1. tetragonal ordered Ir3Sn0.5Ge0.5 (I-42m): DFT-PBEsol (remark: doubtful: the cell and its end members may not have kept one structure) Ir3Ge–Ir3Sn mixing energy (I4/mcm endmembers as reference) 32.76 meV per atom